DFT results

compound & symmetry & system & theory & result \\
\hline
alpha-Sr2VO4 & I4/mmm & - & PBEsol+DMFT & largest long-lived d-shell local moment in the paramagnetic state 0.671 μB; maximum instantaneous local moment of a d shell 1.575 μB; ratio of the quasiparticle effective mass to the band mass 2.096 \\
Fe$_{7}$Al$_{2}$ & P$\bar{3}$m1 & - & PBEsol+DMFT & largest long-lived d-shell local moment in the paramagnetic state 2.212 μB; maximum instantaneous local moment of a d shell 2.535 μB \\
ZrTaNb9 & Cm & - & PBEsol+DMFT & largest long-lived d-shell local moment in the paramagnetic state 0.178 μB; maximum instantaneous local moment of a d shell 1.750 μB; ratio of the quasiparticle effective mass to the band mass 1.105 \\
Ta3W2Fe & P4/mmm & Al substituting for Fe, 1 in 4 & PBEsol+DMFT & largest long-lived d-shell local moment in the paramagnetic state 0.893 μB; maximum instantaneous local moment of a d shell 1.924 μB \\
Sr$_{3}$MoO$_{6}$ & R$\bar{3}$ & scandium-on-strontium substitution, site fraction 1/12 & PBEsol+DMFT & largest long-lived d-shell local moment in the paramagnetic state 0.864 μB; maximum instantaneous local moment of a d shell 1.640 μB \\
cubic RbMnCl$_{3}$ & - & - & PBEsol+DMFT & largest long-lived d-shell local moment in the paramagnetic state 4.832 μB; maximum instantaneous local moment of a d shell 4.849 μB \\
CrRhPt$_{14}$ & P4/mmm & neutral platinum-site vacancy (site 1 of 5), 32 atoms per supercell & PBEsol+DMFT & largest long-lived d-shell local moment in the paramagnetic state 2.918 μB; maximum instantaneous local moment of a d shell 3.333 μB \\
ordered TiBr$_{1.5}$Cl$_{0.5}$I & Pm & - & PBEsol+DMFT & largest long-lived d-shell local moment in the paramagnetic state 0.622 μB; maximum instantaneous local moment of a d shell 1.488 μB; ratio of the quasiparticle effective mass to the band mass 1.700 \\
(10$\bar{1}$0)-oriented Mn$_{5}$Si surface & P$\bar{6}$2m & 3.7 Å slab & PBEsol+DMFT & largest long-lived d-shell local moment in the paramagnetic state 3.319 μB; maximum instantaneous local moment of a d shell 3.517 μB \\
ordered TaW$_{0.5}$Mo$_{0.5}$N$_{2}$ & P2/m & neutral molybdenum-site vacancy, 32 atoms per supercell & PBEsol+DMFT & largest long-lived d-shell local moment in the paramagnetic state 0.135 μB; maximum instantaneous local moment of a d shell 1.651 μB \\
Fe2HfF8 & I-42m & (110) surface, 3.5 Å film & PBEsol+DMFT & largest long-lived d-shell local moment in the paramagnetic state 3.931 μB; maximum instantaneous local moment of a d shell 3.940 μB \\
Co$_{3}$Al$_{2}$Si & P4/mmm & - & PBEsol+DMFT & largest long-lived d-shell local moment in the paramagnetic state 0.266 μB; maximum instantaneous local moment of a d shell 1.326 μB \\
V$_{3}$Te & Pm$\bar{3}$n & selenium-on-tellurium substitution, site fraction 1/8 & PBEsol+DMFT & largest long-lived d-shell local moment in the paramagnetic state 0.186 μB; maximum instantaneous local moment of a d shell 1.919 μB \\
Ti$_{4}$MnSe$_{8}$ & R$\bar{3}$m & antimony-on-selenium substitution (3-fold site), site fraction 1/16 & PBEsol+DMFT & largest long-lived d-shell local moment in the paramagnetic state 4.260 μB; maximum instantaneous local moment of a d shell 4.325 μB \\
Pt$_{2}$Pd & I4/mmm & nickel-on-platinum substitution, site fraction 1/18 & PBEsol+DMFT & largest long-lived d-shell local moment in the paramagnetic state 0.592 μB; maximum instantaneous local moment of a d shell 1.061 μB \\
Rh4NiAuGa2 & P4/mmm & Al substituting for Ga (next to 4 Ni and 8 Rh), 1 in 8 & PBEsol+DMFT & largest long-lived d-shell local moment in the paramagnetic state 0.366 μB; maximum instantaneous local moment of a d shell 1.210 μB \\